DFT results

ScTiFe4 (space group F-43m), (100) surface, ending in Sc over 2 Fe and, on the other side, ending in 2 Fe over Ti
functional: DFT-r2SCAN
mean specific surface energy: 2.42 J m-2
isotropic part of the mean tensile surface stress: 1.7 N/m

Sr4Mn3Ge3O15 (space group P63/m), (11-20) surface, ending in 3 O over O and, on the other side, ending in 3 O over SrGeO
functional: DFT-r2SCAN
mean specific surface energy: 1.26 J m-2
isotropic part of the mean tensile surface stress: 0.5 N/m

CeRh3B(100) surface (space group Pm-3m), top layer CeRh, then Rh2B and, on the other side, top layer Rh2B, then CeRh
functional: DFT-r2SCAN
mean specific surface energy: 1.89 J m-2
isotropic part of the mean tensile surface stress: 2.7 N/m

WCo3(10-11) surface (space group P-6m2), top layer Co, then Co and Co and, on the other side, top layer W, then Co
functional: DFT-r2SCAN
mean specific surface energy: 2.22 J m-2
isotropic part of the mean tensile surface stress: 2.9 N/m

huntite-type neodymium iron borate(11-23) surface, top layer O, then half a layer of O, Nd, half a layer of B, half a layer of O, O, BO, half a layer of Fe and O and, on the other side, top layer 2 O, then B, half a layer of Fe, O, half a layer of O, Fe, half a layer of B, O, half a layer of O and O
functional: r2SCAN+U
mean specific surface energy: 1.02 J m-2
E − E_VBM of occupied surface states: 0.62 eV
energy of the lowest unoccupied surface state below the CBM: 0.57 eV
isotropic part of the mean tensile surface stress: 1.0 N/m

LaZn5 (space group P6/mmm), (10-11) surface, ending in half a plane of Zn over Zn and Zn and, on the other side, ending in half a plane of Zn over LaZn2
functional: DFT-r2SCAN
mean specific surface energy: 1.20 J m-2
isotropic part of the mean tensile surface stress: 1.3 N/m

ErFe2Si2(101) surface (space group I4/mmm), top layer Er, then Fe and, on the other side, top layer Fe, then Si
functional: DFT-r2SCAN
mean specific surface energy: 2.03 J m-2
isotropic part of the mean tensile surface stress: -0.2 N/m

Pt4AlSi3(001) surface (space group Pm), top layer Al, then Pt and, on the other side, top layer Si, then Pt
functional: DFT-r2SCAN
mean specific surface energy: 1.77 J m-2
isotropic part of the mean tensile surface stress: 0.4 N/m

Ca2InRhO6 (space group P21/c), (001) surface, ending in O over O, InRh, O, O and O and, on the other side, ending in O over Ca2O
functional: DFT-r2SCAN
mean specific surface energy: 1.26 J m-2
isotropic part of the mean tensile surface stress: 0.6 N/m

Cu7Ge(100) surface (space group Fm-3m), top layer Cu3Ge, then 4 Cu and, on the other side, top layer 4 Cu, then Cu3Ge
functional: DFT-r2SCAN
mean specific surface energy: 1.51 J m-2
isotropic part of the mean tensile surface stress: 1.6 N/m

Cr5Ge3(101) surface (space group I4/mcm), top layer half a layer of Cr, then Cr and Ge and, on the other side, top layer half a layer of Cr, then Ge
functional: DFT-r2SCAN
mean specific surface energy: 1.09 J m-2
isotropic part of the mean tensile surface stress: 0.9 N/m

ordered Mg0.5Zn0.5Se(10-10) surface (space group P3m1), top layer MgSe, then ZnSe and, on the other side, top layer ZnSe, then MgSe
functional: r2SCAN+rVV10
mean specific surface energy: 0.52 J m-2
E − E_VBM of occupied surface states: 0.11 eV
isotropic part of the mean tensile surface stress: 0.3 N/m

MgCr6P4 (space group P-6m2), (10-10) surface, ending in half a plane of Mg over Cr and, on the other side, ending in half a plane of Mg over 2 Cr
functional: DFT-r2SCAN
mean specific surface energy: 1.44 J m-2
isotropic part of the mean tensile surface stress: -0.5 N/m

Sr2NiReO6(101) surface (space group I4/m), top layer Ni, then O and, on the other side, top layer O, then SrO
functional: DFT-r2SCAN
mean specific surface energy: 0.93 J m-2
isotropic part of the mean tensile surface stress: -1.3 N/m

CuMnO3F(011) surface (space group Imma), top layer 2 O, then Mn and, on the other side, top layer F, then O
functional: DFT-r2SCAN
mean specific surface energy: 1.11 J m-2
isotropic part of the mean tensile surface stress: 1.7 N/m

Ba6Os2ON6(01-12) surface (space group R-3), top layer 2 Ba, then O and, on the other side, top layer 2 N, then Ba2Os2N2
functional: DFT-r2SCAN
mean specific surface energy: 0.69 J m-2
isotropic part of the mean tensile surface stress: 0.0 N/m

CaVO3(01-12) surface (space group R-3c), top layer CaO, then O and, on the other side, top layer O, then V
functional: DFT-r2SCAN
mean specific surface energy: 1.22 J m-2
isotropic part of the mean tensile surface stress: 1.2 N/m

ZrIn3(001) surface (space group I4/mmm), top layer In, then Zr and, on the other side, top layer 2 In, then In
functional: DFT-r2SCAN
mean specific surface energy: 0.91 J m-2
isotropic part of the mean tensile surface stress: 0.6 N/m

GdFe4B (space group P6/mmm), (0001) surface, ending in GdFe2 over 3 Fe and, on the other side, ending in 3 Fe over GdB2
functional: DFT-r2SCAN
mean specific surface energy: 2.33 J m-2
isotropic part of the mean tensile surface stress: 0.4 N/m

perovskite strontium hafnium sulfide(010) surface (space group Pnma), top layer SrS, then S and, on the other side, top layer S, then Hf
functional: DFT-r2SCAN
mean specific surface energy: 0.68 J m-2
E − E_VBM of occupied surface states: 0.67 eV
isotropic part of the mean tensile surface stress: 0.8 N/m

Ta2P(110) surface (space group Pnnm), top layer Ta, then Ta and, on the other side, top layer Ta, then Ta and P
functional: DFT-r2SCAN
mean specific surface energy: 2.57 J m-2
isotropic part of the mean tensile surface stress: 2.1 N/m

CaFe2O(BO3)2(10-11) surface (space group R32), top layer half a layer of CaO2, then OB, Fe, O, O, O, Fe, OB and CaO2
functional: r2SCAN+U
mean specific surface energy: 0.79 J m-2
E − E_VBM of occupied surface states: 0.19 eV
energy of the lowest unoccupied surface state below the CBM: 0.36 eV
isotropic part of the mean tensile surface stress: 2.2 N/m

Bi3RhO7(110) surface (space group C2221), top layer half a layer of O, then 2 O and 2 Bi and, on the other side, top layer half a layer of O, then 3 O
functional: DFT-r2SCAN
mean specific surface energy: 0.68 J m-2
isotropic part of the mean tensile surface stress: 0.3 N/m

Ca3Mn2Si3O12 (space group I41/a), (110) surface, ending in half a plane of O over 3 O and, on the other side, ending in half a plane of O over Mn4O4
functional: r2SCAN+U
mean specific surface energy: 1.46 J m-2
E − E_VBM of occupied surface states: 0.15 eV
energy of the lowest unoccupied surface state below the CBM: 0.35 eV
isotropic part of the mean tensile surface stress: -0.8 N/m